formula, symmetry, method, density [g/cm³], energy above competing phases [meV/atom], cohesive energy [eV/atom]
RhSiSe3Cl, P21/m, r²SCAN+rVV10, 4.73, 46, 4.03
In2HfO5, P-3m1, DFT-r2SCAN, 7.56, 245, 5.51